DFT results

At the DFT-r2SCAN level, Ga2NiTm (space group Cmcm) shows a Tm 5d contribution to N(E_F) in states per eV per Tm atom of 0.52, a Ni 3d contribution to N(E_F) in states per eV per Ni atom of 0.29, a Ga 4s contribution to N(E_F) in states per eV per Ga atom of 0.021 and a Ga 4p contribution to N(E_F) in states per eV per Ga atom of 0.22.
At the DFT-r2SCAN level, Al8NbZr3 (space group R3m) shows a ħω_p of 3.15 eV, an rms band velocity at the Fermi level of 3.98 ×10⁵ m/s, a ρ_0λ product of 21.5 ×10⁻¹⁶ Ω m², a minimum plasma energy ħω_p of 3.08 eV, a max. plasma freq. of 3.29 eV and a ρ_0λ along the best axis of 20.5 ×10⁻¹⁶ Ω m².
According to r2SCAN+rVV10, C9H11BrN2O3 (space group P-1) has an E(VB) − E(VB−1) of 0.39 eV.
According to r2SCAN+rVV10, SnSb6Te10 (space group R-3m) has an E(VB) − E(VB−1) of 0.09 eV.